formula & space group & theory & remark & CBM effective mass [m_0] \\
\hline
orthorhombic BaCaPt2O6 (barium calcium platinum oxide) & Amm2, orthorhombic & r2SCAN+D3(BJ)-ATM & doubtful & 1.16 \\
monoclinic Na2HgSiS3Se & Cm, monoclinic & DFT-PBEsol & - & 0.21 \\